DFT results

Mo2Se3Te (space group P-3m1), neutral V_Mo (next to 6 Se), relative to the pure elements, supercell of 36 atoms by PBE+D3(BJ) => formation energy 5.39 eV
tungsten vanadium sulfide (WVS4) (space group P-6m2), neutral vanadium self-interstitial, relative to the pure elements, supercell of 24 atoms by rev-vdW-DF2 (remark: doubtful: the cells may differ in a second way, such as a distortion that only some of them made, so their differences needn't come from the stated change) => formation energy -1.02 eV
YB6 (space group Pm-3m), neutral B vacancy, 28-atom cell, Y-rich by GGA-PBE => formation energy 2.34 eV
InGa5N6 (space group Pm), neutral N vacancy (site 5 of 6), 24-atom cell, from the pure elements by GGA-PBE => formation energy 1.78 eV
lead zirconium titanium oxide (Pb2ZrTiO6) (space group P4mm), neutral V_O (next to 1 Ti), relative to the pure elements, supercell of 30 atoms by r2SCAN+rVV10 => formation energy 5.12 eV
GaAlN2 (space group Cm), neutral Al-on-Ga antisite (site 1 of 3), 48-atom cell, from the pure elements by MACE-MPA-0 (machine-learned potential) => formation energy -1.86 eV
Sn2S3Se (space group P3m1), neutral V_Se, relative to the pure elements, supercell of 24 atoms by PBE+D3(BJ) => formation energy 1.42 eV
CaF2-type PtAl2, neutral V_Al, 48-site supercell, μ_Pt at the Pt-rich limit by LAK (remark: doubtful: it includes the strain energy of another functional's geometry) => formation energy 0.73 eV
tungsten oxide (WO3) (space group P-421m), neutral V_W, 32-site supercell, μ_O at the O-rich limit by GGA-PBE (remark: doubtful: it includes the strain energy of another functional's geometry) => formation energy 3.70 eV
PtCuAl3 intermetallic (space group P-3m1), neutral Pt_i, relative to the pure elements, supercell of 30 atoms by LAK (remark: doubtful: it includes the strain energy of another functional's geometry) => formation energy -1.88 eV
tetragonal WSi2, neutral V_W, 27-site supercell, μ_W at the W-rich limit by GGA-PBE => formation energy 3.18 eV
indium gallium aluminum oxide (InGa2AlO6) (space group Cm), neutral In_Ga (6-fold site), relative to the pure elements, supercell of 30 atoms by SevenNet-0+D3(BJ) (machine-learned potential) => formation energy 0.59 eV
titanium nickel germanide (TiNiGe) (space group Pnma), neutral Ti_Ge, relative to the pure elements, supercell of 24 atoms by vdW-DF2 (remark: doubtful: it includes the strain energy of another functional's geometry) => formation energy 2.17 eV
aluminum oxide (Al2O3) (space group R3m), neutral V_Al (5-fold site), 35-site supercell, μ_O at the O-rich limit by LDA (remark: doubtful: it includes the strain energy of another functional's geometry) => formation energy 3.96 eV
antifluorite Li2S (space group Fm-3m), neutral V_S, 48-site supercell, μ_S at the S-rich limit by GGA-PBEsol => formation energy 4.66 eV
Ta3VO10 (space group P-4), neutral Ta vacancy (4-fold site), 28-atom cell, from the pure elements by GGA-PBEsol => formation energy 17.30 eV
Zn5S2Te3 (space group Cm), neutral H interstitial, 30-atom cell, from the pure elements by r²SCAN => formation energy 1.74 eV
SnBiSbSe4 (space group R3m), neutral V_Sn, relative to the pure elements, supercell of 28 atoms by rev-vdW-DF2 => formation energy 2.05 eV
cadmium magnesium selenide (Cd3MgSe4) (space group R-3m), neutral V_Cd (site 1 of 2), relative to the pure elements, supercell of 32 atoms by optB86b-vdW (remark: doubtful: it includes the strain energy of another functional's geometry) => formation energy 2.33 eV
GaAl intermetallic (space group Pm), neutral V_Al (next to 8 Al and 4 Ga), 32-site supercell, μ_Ga at the Ga-rich limit by GGA-PBEsol => formation energy 0.48 eV
MgCdZn4O6 (space group P3m1), neutral Zn vacancy (site 3 of 4), 36-atom cell, from the pure elements by GGA-PBEsol => formation energy 5.52 eV
Ru3Cu3Al2 intermetallic (space group R-3m), neutral Ru_Cu (next to 2 Cu and 6 Ru), relative to the pure elements, supercell of 32 atoms by AM05 (remark: doubtful: it includes the strain energy of another functional's geometry) => formation energy 0.65 eV
triclinic RuP4, neutral V_P (site 6 of 6), 30-site supercell, μ_P at the P-rich limit by MACE-MPA-0 (machine-learned potential) => formation energy 2.18 eV
cubic Laves phase ZrW2, neutral Zr_W, 24-site supercell, μ_W at the W-rich limit by GGA-PBEsol (remark: doubtful: it includes the strain energy of another functional's geometry) => formation energy 1.30 eV